Crystal & Space group & Functional & Atomic volume [A^3/atom] \\
\hline
KCu$_2$MoF$_6$ & No. 149 & r2SCAN+U & 15.3 \\